DFT results

cubic AlVO4 (F-43m, No. 216), +2% biaxial (001) strain at constant perpendicular cell length
functional: DFT (PBEsol)
lowest zone-center optical phonon frequency (negative if imaginary): 105.1 1/cm

trigonal GaSiSb (P-3m1, No. 164)
functional: HSE06 hybrid DFT
elastic tensor component C44: 38.15 GPa
Poisson's ratio (Voigt–Reuss–Hill average): 0.228
Vickers hardness (empirical model): 6.333 GPa
isotropic aggregate VP: 5.024 km s⁻¹
aggregate shear-wave velocity VS: 2.982 km s⁻¹
Debye temperature from elastic constants: 332.9 K

monoclinic Sn2SiN4 (P2_1/m, No. 11)
functional: DFT (PBEsol)
remark: doubtful: two programs disagree under PBEsol
E_f: -0.2 eV/atom

monoclinic LuNbO4 (C2/m, No. 12)
functional: DD-RSH-CAM
calculated energy gap: 6.4 eV

orthorhombic SrCaPd2O6 (Amm2, No. 38)
functional: SevenNet-0+D3(BJ) (machine-learned potential)
remark: doubtful: it relaxed to a cell whose proportions differ from the given one's by over 8%
Hill shear modulus: 60.73 GPa
aggregate Young's modulus Y (VRH): 158.0 GPa
ω_max(Γ) of the simulation cell: 556.4 1/cm
CaPdO3–SrPdO3 mixing energy (Cmcm endmembers as reference): 2.472 meV/atom
Poisson's ratio (Voigt–Reuss–Hill average): 0.301
isotropic aggregate VP: 5.895 km s⁻¹

rhombohedral Al4NAs2P (R3m, No. 160)
functional: PET-OMat-S (machine-learned potential)
elastic tensor component C44: 34.71 GPa
Poisson's ratio (Voigt–Reuss–Hill average): 0.328
Vickers hardness (empirical model): 4.781 GPa
isotropic aggregate VP: 6.179 km s⁻¹
aggregate shear-wave velocity VS: 3.123 km s⁻¹
Debye temperature from elastic constants: 388.2 K

monoclinic CsRbNa2Cd2O4 (Cm, No. 8)
functional: r2SCAN meta-GGA
one-third of the trace of the high-frequency dielectric tensor: 3.641
polarization-averaged long-wavelength refractive index: 1.908

orthorhombic In3GaAs4 (Pmm2, No. 25)
functional: HISS
mean atomic volume: 26 Å³/atom